Computed values

NbMo2C2 in No. 166 | HSE06 hybrid DFT | atomic volume 11.8 Å^3/atom
Na2ScTiS4 in No. 10 | SevenNet-0 (machine-learned potential) | atomic volume 19.4 Å^3/atom
AgAu2Al3In in No. 38 | HSEsol | atomic volume 17.5 Å^3/atom
PbGeSeO6 in No. 149, -1.5% uniaxial strain along [0001] | MACE-MPA-0 (machine-learned potential) | atomic volume 13.2 Å^3/atom